Relaxed structures from a DFT study of CH2CH2OH adsorbed on Ru(0001) precovered with 2.9 PF3 per nm²

They can include metastable forms and reference structures, such as a clean host or a free molecule. Learned potentials proposed many of the starting structures, and made any amorphous part.

A slab (C2F9H5OP3Ru64), relaxed in rev-vdW-DF2 with the first 32 atoms held:
84
Lattice="10.8425 0 0 -5.4212 9.3898 0 0 0 22.5" pbc="T T F"
Ru 0 1.565 6
Ru 2.711 1.565 6
Ru 5.421 1.565 6
Ru 8.132 1.565 6
Ru -1.355 3.912 6
Ru 1.355 3.912 6
Ru 4.066 3.912 6
Ru 6.777 3.912 6
Ru -2.711 6.26 6
Ru 0 6.26 6
Ru 2.711 6.26 6
Ru 5.421 6.26 6
Ru -4.066 8.607 6
Ru -1.355 8.607 6
Ru 1.355 8.607 6
Ru 4.066 8.607 6
Ru 1.355 0.783 8.138
Ru 4.066 0.783 8.138
Ru 6.777 0.783 8.138
Ru 9.487 0.783 8.138
Ru 0 3.13 8.138
Ru 2.711 3.13 8.138
Ru 5.421 3.13 8.138
Ru 8.132 3.13 8.138
Ru -1.355 5.477 8.138
Ru 1.355 5.477 8.138
Ru 4.066 5.477 8.138
Ru 6.777 5.477 8.138
Ru -2.711 7.825 8.138
Ru 0 7.825 8.138
Ru 2.711 7.825 8.138
Ru 5.421 7.825 8.138
Ru 5.431 6.259 10.25
Ru 0.004 1.569 10.286
Ru 2.726 1.555 10.253
Ru 5.435 1.555 10.271
Ru 8.134 1.555 10.264
Ru -1.348 3.907 10.267
Ru 1.359 3.909 10.275
Ru 4.071 3.912 10.26
Ru 6.791 3.907 10.268
Ru -2.702 6.25 10.266
Ru 2.723 6.247 10.264
Ru 0.01 6.262 10.255
Ru -4.07 8.605 10.26
Ru -1.342 8.603 10.269
Ru 1.357 8.609 10.267
Ru 4.077 8.6 10.273
Ru 1.382 0.786 12.308
Ru 4.082 0.775 12.325
Ru 6.762 0.774 12.327
Ru 2.717 3.132 12.313
Ru 8.132 3.142 12.32
Ru -1.35 5.478 12.321
Ru 1.357 5.47 12.319
Ru 4.075 5.475 12.319
Ru 6.784 5.474 12.322
Ru -0.001 7.822 12.328
Ru 5.431 7.789 12.316
Ru 9.509 0.791 12.365
Ru 0.015 3.133 12.361
Ru 5.422 3.129 12.448
Ru 2.704 7.803 12.437
Ru -2.712 7.826 12.452
C 0.14 3.019 14.511
O 9.685 0.909 14.563
P 5.306 3.143 14.642
P 2.576 7.603 14.625
P -2.8 7.926 14.637
H 1.11 2.59 14.826
H 10.437 0.355 14.861
H 0.117 4.057 14.888
H 8.868 2.74 14.951
C -1.002 2.251 15.131
F 1.926 6.303 15.279
F 4.027 2.559 15.385
F 5.373 4.509 15.445
F -3.927 8.823 15.366
F 6.385 2.366 15.512
F -3.043 6.626 15.511
F 3.901 7.589 15.508
F -1.584 8.493 15.483
F 1.78 8.658 15.497
H -0.882 2.111 16.221

A slab (C2F9H5OP3Ru64), relaxed in rev-vdW-DF2 with the first 32 atoms held:
84
Lattice="10.8425 0 0 -5.4212 9.3898 0 0 0 22.5" pbc="T T F"
Ru 0 1.565 6
Ru 2.711 1.565 6
Ru 5.421 1.565 6
Ru 8.132 1.565 6
Ru -1.355 3.912 6
Ru 1.355 3.912 6
Ru 4.066 3.912 6
Ru 6.777 3.912 6
Ru -2.711 6.26 6
Ru 0 6.26 6
Ru 2.711 6.26 6
Ru 5.421 6.26 6
Ru -4.066 8.607 6
Ru -1.355 8.607 6
Ru 1.355 8.607 6
Ru 4.066 8.607 6
Ru 1.355 0.783 8.138
Ru 4.066 0.783 8.138
Ru 6.777 0.783 8.138
Ru 9.487 0.783 8.138
Ru 0 3.13 8.138
Ru 2.711 3.13 8.138
Ru 5.421 3.13 8.138
Ru 8.132 3.13 8.138
Ru -1.355 5.477 8.138
Ru 1.355 5.477 8.138
Ru 4.066 5.477 8.138
Ru 6.777 5.477 8.138
Ru -2.711 7.825 8.138
Ru 0 7.825 8.138
Ru 2.711 7.825 8.138
Ru 5.421 7.825 8.138
Ru 1.351 3.917 10.25
Ru 4.06 8.611 10.249
Ru 0.009 1.553 10.267
Ru 2.711 1.553 10.264
Ru 5.41 1.571 10.253
Ru 8.14 1.557 10.264
Ru -1.345 3.918 10.28
Ru 4.076 3.914 10.268
Ru 6.775 3.901 10.272
Ru 5.423 6.248 10.28
Ru -2.701 6.259 10.268
Ru 0.006 6.255 10.258
Ru 2.724 6.251 10.271
Ru -4.063 8.604 10.274
Ru -1.342 8.612 10.274
Ru 1.363 8.597 10.264
Ru 1.342 0.794 12.322
Ru 4.061 0.79 12.312
Ru 9.497 0.803 12.321
Ru -0.01 3.113 12.319
Ru 5.409 3.139 12.322
Ru 8.148 3.092 12.3
Ru 1.346 5.494 12.321
Ru 4.043 5.469 12.329
Ru 0.012 7.804 12.31
Ru 2.686 7.808 12.322
Ru -1.408 5.461 12.367
Ru 6.8 5.462 12.355
Ru 5.385 7.828 12.438
Ru -2.683 7.863 12.359
Ru 6.76 0.779 12.451
Ru 2.7 3.13 12.451
H 7.231 5.263 14.305
C -2.465 5.351 14.258
P 6.612 0.936 14.626
P 2.596 3.1 14.64
O -2.561 7.751 14.568
P 5.089 7.841 14.62
H -2.154 4.408 14.745
H -2.091 8.514 14.958
C -2.088 6.505 15.167
F 3.624 7.74 15.236
F 5.975 2.232 15.306
H -0.996 6.553 15.296
F 2.924 1.758 15.443
F 1.234 3.419 15.399
F 3.512 4.059 15.51
F 5.709 6.7 15.543
F 5.581 9.066 15.5
F 0.329 9.266 15.465
F 7.898 0.894 15.552
H -2.575 6.426 16.154

A slab (C2F9H5OP3Ru64), relaxed in rev-vdW-DF2 with the first 32 atoms held:
84
Lattice="10.8425 0 0 -5.4212 9.3898 0 0 0 22.5" pbc="T T F"
Ru 0 1.565 6
Ru 2.711 1.565 6
Ru 5.421 1.565 6
Ru 8.132 1.565 6
Ru -1.355 3.912 6
Ru 1.355 3.912 6
Ru 4.066 3.912 6
Ru 6.777 3.912 6
Ru -2.711 6.26 6
Ru 0 6.26 6
Ru 2.711 6.26 6
Ru 5.421 6.26 6
Ru -4.066 8.607 6
Ru -1.355 8.607 6
Ru 1.355 8.607 6
Ru 4.066 8.607 6
Ru 1.355 0.783 8.138
Ru 4.066 0.783 8.138
Ru 6.777 0.783 8.138
Ru 9.487 0.783 8.138
Ru 0 3.13 8.138
Ru 2.711 3.13 8.138
Ru 5.421 3.13 8.138
Ru 8.132 3.13 8.138
Ru -1.355 5.477 8.138
Ru 1.355 5.477 8.138
Ru 4.066 5.477 8.138
Ru 6.777 5.477 8.138
Ru -2.711 7.825 8.138
Ru 0 7.825 8.138
Ru 2.711 7.825 8.138
Ru 5.421 7.825 8.138
Ru -1.344 8.588 10.249
Ru 0.01 1.565 10.283
Ru 2.712 1.569 10.262
Ru 5.434 1.556 10.269
Ru 8.134 1.553 10.28
Ru -1.348 3.906 10.263
Ru 1.362 3.916 10.269
Ru 4.075 3.902 10.253
Ru 6.782 3.922 10.264
Ru -2.711 6.26 10.271
Ru 0.014 6.261 10.273
Ru 2.714 6.261 10.261
Ru 5.433 6.261 10.266
Ru -4.05 8.611 10.269
Ru 1.355 8.609 10.259
Ru 4.069 8.591 10.265
Ru 1.362 0.791 12.314
Ru 0.046 3.139 12.318
Ru 2.685 3.133 12.322
Ru 5.405 3.148 12.302
Ru 8.12 3.106 12.344
Ru 1.365 5.479 12.322
Ru 6.779 5.5 12.32
Ru -2.73 7.813 12.327
Ru 0.034 7.84 12.326
Ru 2.684 7.829 12.317
Ru 5.459 7.826 12.316
Ru 9.512 0.746 12.35
Ru 4.049 0.768 12.446
Ru 6.815 0.844 12.388
Ru -1.339 5.487 12.447
Ru 4.069 5.484 12.445
C 7.293 1.883 14.245
H 7.774 2.938 14.25
P 3.858 0.685 14.627
O 9.49 0.816 14.569
P -1.218 5.441 14.635
P 4.078 5.55 14.639
H -0.764 1.561 14.806
H 6.348 2.115 14.767
C 8.177 1.047 15.161
H 7.742 0.051 15.328
F 2.531 0.174 15.336
F -1.047 4.041 15.41
F -0.066 6.196 15.42
F 4.105 6.945 15.402
F 4.011 2.016 15.49
F 2.893 4.909 15.475
F 5.266 4.877 15.454
F -2.423 5.966 15.524
F -0.553 9.201 15.493
H 8.341 1.534 16.138

A slab (C2F9H5OP3Ru64), relaxed in rev-vdW-DF2 with the first 32 atoms held:
84
Lattice="10.8425 0 0 -5.4212 9.3898 0 0 0 22.5" pbc="T T F"
Ru 0 1.565 6
Ru 2.711 1.565 6
Ru 5.421 1.565 6
Ru 8.132 1.565 6
Ru -1.355 3.912 6
Ru 1.355 3.912 6
Ru 4.066 3.912 6
Ru 6.777 3.912 6
Ru -2.711 6.26 6
Ru 0 6.26 6
Ru 2.711 6.26 6
Ru 5.421 6.26 6
Ru -4.066 8.607 6
Ru -1.355 8.607 6
Ru 1.355 8.607 6
Ru 4.066 8.607 6
Ru 1.355 0.783 8.138
Ru 4.066 0.783 8.138
Ru 6.777 0.783 8.138
Ru 9.487 0.783 8.138
Ru 0 3.13 8.138
Ru 2.711 3.13 8.138
Ru 5.421 3.13 8.138
Ru 8.132 3.13 8.138
Ru -1.355 5.477 8.138
Ru 1.355 5.477 8.138
Ru 4.066 5.477 8.138
Ru 6.777 5.477 8.138
Ru -2.711 7.825 8.138
Ru 0 7.825 8.138
Ru 2.711 7.825 8.138
Ru 5.421 7.825 8.138
Ru 0.007 1.566 10.272
Ru 2.713 1.571 10.263
Ru 5.427 1.567 10.278
Ru 8.14 1.562 10.277
Ru -1.349 3.914 10.261
Ru 1.365 3.906 10.261
Ru 4.078 3.907 10.255
Ru 6.78 3.901 10.266
Ru -2.7 6.26 10.268
Ru 0.001 6.263 10.266
Ru 2.723 6.26 10.263
Ru 5.421 6.259 10.261
Ru -4.052 8.601 10.255
Ru -1.347 8.599 10.267
Ru 1.354 8.601 10.261
Ru 4.071 8.615 10.275
Ru 1.352 0.782 12.317
Ru 0.002 3.131 12.321
Ru 2.711 3.136 12.32
Ru 5.413 3.144 12.325
Ru 8.153 3.148 12.32
Ru -1.353 5.481 12.326
Ru 4.069 5.471 12.319
Ru -2.704 7.823 12.326
Ru -0.022 7.809 12.321
Ru 2.732 7.806 12.31
Ru 5.424 7.827 12.316
Ru 4.045 0.785 12.441
Ru 6.79 0.78 12.361
Ru 9.504 0.781 12.358
Ru 1.359 5.481 12.448
Ru 6.774 5.478 12.448
C 9.469 0.625 14.512
O 6.995 0.709 14.565
P 3.814 0.817 14.629
P 1.395 5.608 14.633
P 6.719 5.599 14.641
H 4.152 8.961 14.831
H -0.482 1.157 14.888
H 8.183 2.328 14.941
H 1.467 9.172 14.865
C 8.238 1.242 15.128
F 2.366 0.742 15.291
F -2.918 6.25 15.442
F 5.56 6.404 15.378
F 1.628 7.031 15.358
F 4.338 2.041 15.485
F 6.604 4.281 15.52
F 2.478 4.824 15.485
F 0.138 5.19 15.504
F -0.957 9.058 15.519
H 8.176 1.078 16.22
